Calculated properties

LiMgSc8Ag2Zn4 (P2/m, No. 10)
functional: DFT-PBEsol
volume: 19.1 Å³/atom

Ga6IrTeSe (P-62m, No. 189)
functional: DFT-PBEsol
remark: doubtful
density of states within about 0.4 eV of the Fermi level: 0.318 states/eV per atom